Simulation summary

Task: estimate the HSE06 on r2SCAN geometries result for a Ga atom (bonded to 4 O; 3.37 Å from the defect) at an O vacancy holding one H (charge -1; as H on metal; the missing O was bonded to 3 Ga; nearest metals Ga at 1.6 Å, Ga at 1.9 Å, Ga at 2.1 Å, Ga at 3.2 Å and Ga at 3.4 Å) in amorphous form of Ga2O3 (remark: such values missed their lab check; a learned potential made the glass; metals trap two of the electrons; the sign means little, as η is near 1).
Answer: C_Q(⁷¹Ga) -12.1 MHz

Q: What does PBEsol on r2SCAN geometries give for V on Ru's site in amorphous Ru80P20 (mean over sites) (remark: the same calculation in r2SCAN missed its lab check; a learned potential made the glass; sites were chosen for an easy hop of the host's atom)?
A: The activation energy offset from ruthenium self-diffusion by vacancy hopping (migration energy difference minus vacancy binding energy) is -0.27 eV.

Q: What does HSE06 ΔSCF on r2SCAN+rVV10 geometries give for a surface Hf atom (bonded to 7 O, and to F of the adsorbate; 4.5 Å below the adsorbate-free surface's top heavy atom) beside reacted ClF3 (split into ClF2 (on Hf) and F (on Hf)) on amorphous HfO2 with 6.7 F per nm² (coverage 0.84 per nm²) (remark: its lab check passed, but had no case like this; one small patch, and a learned potential made the glass; the surface is metastable, as it has a lower form; its calibration, in a metal, may not carry over; other products may be lower; less sure for a transition metal in a compound)?
A: The Hf 4f7/2 core ionization energy (relative to the vacuum level of the surface with no adsorbate, calibrated using one experimental peak) is 22.04 eV.

Q: What does LAK on r2SCAN geometries give for a Ga atom (bonded to 4 O at 1.82 to 1.88 Å) (the lower in coupling of 2 such) in amorphous mixed oxide of indium, gallium and zinc in the atomic proportions 1:4:1 (sample 5, generated by quenching, no defect introduced) (remark: such values missed their lab check; a learned potential made the glass)?
A: The C_Q(⁷¹Ga) is -8.6 MHz.

Task: estimate the r2SCAN+rVV10//rev-vdW-DF2 result for HCOO adsorbed on the (211) surface of iridium precovered with 1.6 hfac per nm² (1.82 nm² cell, hfac: hexafluoroacetylacetonate) (remark: the same calculation in rev-vdW-DF2 missed its lab check on clean surfaces; the clean surface's cell may differ in width).
Answer: change in adsorption energy relative to the clean surface (positive = weaker binding) -0.06 eV

Q: What does HSE06 hybrid DFT give for polar Pca2₁ Hf0.25Zr0.75O2 containing Sr on 6.25% of cation sites together with compensating O-site vacancies on 3.12% of O sites (fully relaxed Zr23Hf7Sr2O62 supercell, one special quasi-random structure)?
A: The mean static k value at fixed strain is 24.7, the clamped static relative permittivity along a (long axis) is 22.3, the clamped static relative permittivity along b is 24.7 and the clamped static relative permittivity along the polar axis c is 27.1.

Q: What does LC-ωPBE-D3(BJ)/SMD//B3LYP-D4 with no outer waters give for the aqueous equilibrium [Ru(C5H7O2)(H2O)4]²⁺ + C5H7O2⁻ ⇌ [Ru(C5H7O2)2(H2O)2]⁺ + 2 H2O (ligand, in any protonation state: acetylacetonate) (remark: the same calculation in ωB97M-V/SMD missed its lab check; the method's mean absolute error on like measurements is 10.4 log units)?
A: The log stability constant (log₁₀ K) at 25 °C is 24.1.

Task: estimate the HSE06 on r2SCAN geometries result for a Zn atom (bonded to 5 O; 3.93 Å from the defect) at interstitial H (charge -1; as H on metal; nearest metals Zn at 1.6 Å, In at 2.0 Å, Zn at 2.4 Å, Zn at 2.7 Å and Zn at 3.1 Å) in amorphous In-Zn oxide (In:Zn = 1:1) (remark: such values missed their lab check; a learned potential made the glass; usually not the lowest form at this charge; includes a lasting rearrangement of the glass).
Answer: QCC C_Q for Zn-67 30.5 MHz

Task: estimate the HSE06 on r2SCAN geometries result for F-43m BAs with [Si_B] = 2.3×10²¹ cm⁻³ (6.25% of B sites) (neutral dopants on a regular lattice, r2SCAN cell of the dopant-free crystal, SOC off) (remark: not checked against measurements; the Fermi level is uncertain).
Answer: Fermi level position above the CBM 0.460 eV

Task: estimate the DD-r2SCAN result for Cu on Ge's site in rutile GeO2 (P42/mnm) (net spin 3 μB at charge 0 and 2 μB at charge -1) (remark: from an extrapolated curve; such barriers missed their lab check, and real ones can be far lower).
Answer: electron capture barrier from Marcus theory (initial charge state 0) 1.57 eV, classical h⁺ capture barrier (CCD curve crossing, q_initial = -1) 0.01 eV and Marcus barrier for valence-band hole capture by the -1 charge state 0.01 eV

Task: estimate the r2SCAN ΔSCF on r2SCAN+rVV10 geometries result for a surface O atom (bonded to 3 Al; 2.8 Å below the adsorbate-free surface's top heavy atom) beside intact adsorbed pyridine on clean a-Al2O3 slab (at a coverage of 0.90/nm²) (remark: one small patch, and a learned potential made the glass; a bond of the surface opens).
Answer: O 1s core ionization energy (relative to the vacuum level of the surface with no adsorbate, calibrated using one experimental peak) 536.41 eV, O 1s relative binding energy (substrate line set to zero) -0.46 eV, O 1s initial-state shift vs. the substrate line -0.41 eV and ΔBE_final(O 1s) vs. substrate peak -0.05 eV

Task: estimate the r2SCAN with semicore states result for an O atom (bonded to 3 In and 1 Ga at 1.84 to 2.34 Å) in amorphous mixed oxide of indium, gallium and zinc in the atomic proportions 1:2:1 (sample 6, generated by quenching, no defect introduced) (remark: such values missed their lab check; a learned potential made the glass).
Answer: oxygen-17 quadrupolar coupling C_Q 3.05 MHz